| Compound | Case | Theory | Remark | Result |
|---|---|---|---|---|
| Ag_2 on clean Si(100)-p(2×2) with buckled dimers | lowest form found, unreacted with the surface | r²SCAN+rVV10 | this method missed its lab check; may include a change of the surface itself | binding energy per atom against isolated adatoms (positive if bound) 0.09 eV; energy to detach one atom as an isolated adatom 0.19 eV; energy per atom relative to the bulk metal 0.29 eV; binding energy per atom against free atoms (positive if bound) 2.88 eV |
| (110) surface of ZnF2 with one extra ZnF2 unit | reaction Zn* + F* + Al(CH3)3(g) → Zn(CH3)* + AlF(CH3)2(g) at the added Zn atom (originally bonded to 5 F), 1.65 nm² cell | ωB97M-V//r²SCAN+rVV10 | not checked against measurements | reaction energy of the ligand's uptake -0.81 eV |
| polar o-phase (Pca21) HfO2 (101) film with 8 layers of metal ions and vacuum on both sides | polar axis c, at -3% biaxial strain, bare, faces named by its polarization as cut | r²SCAN+rVV10 | not checked against measurements; the film left that phase as it relaxed, and what it became depends on the search | effective coordination number in cation layer 7 (counted from the polarization's positive face) 6.3; effective coordination number in cation layer 8 (counted from the polarization's positive face) 4.6 |
| the gas-phase dissociative electron attachment e⁻ + V(SH)2 → V(SH)⁻ + SH | - | r²SCAN-D4//ωB97X-D3(BJ) | not checked against measurements | thermochemical threshold energy at 0 K 2.62 eV |